We ran rev-vdW-DF2 on a single Ir adatom on Si(100)-(2×1), with one H on each dimer atom (including any reaction with the surface) (remark: the same calculation in r2SCAN+rVV10 missed its lab check; it reacts with the surface, and a lower structure may well be missing) and found that its atomic binding energy to the surface, referenced to the atom in vacuum (positive if bound) is 5.87 eV. When a single Al atom adsorbed on clean TiN(100) (not reacted with the substrate) is calculated with GGA-PBEsol (remark: the same calculation in r2SCAN+rVV10 missed its lab check), the atomic binding energy to the surface, referenced to the atom in vacuum (positive if bound) is 2.81 eV. We ran RPBE on a single Al adatom on θ-TaN(0001), with a full layer of NH in the places of the next N (unreacted with the surface) (remark: the same calculation in r2SCAN+rVV10 missed its lab check; an idealized termination) and found that its atomic binding energy to the surface, referenced to the atom in vacuum (positive if bound) is 2.96 eV. We ran rev-vdW-DF2 on a single Al adatom on α-cristobalite SiO2(101) with 4.9 single silanols per nm² (not reacted with the substrate) (remark: the same calculation in r2SCAN+rVV10 missed its lab check) and found that its atomic binding energy to the surface, referenced to the atom in vacuum (positive if bound) is 0.70 eV. We ran r2SCAN+rVV10 on one nickel atom adsorbed on the bare (0001) face of β-phase Si₃N₄ (not reacted with the substrate) (remark: this method missed its lab check; the surface is metastable, as it has a lower form) and found that its atomic binding energy to the surface, referenced to the atom in vacuum (positive if bound) is 4.46 eV. We ran r2SCAN+rVV10 on an isolated Mn adatom on Ru(0001) (not reacted with the substrate) (remark: this method missed its lab check) and found that its atomic binding energy to the surface, referenced to the atom in vacuum (positive if bound) is 3.65 eV.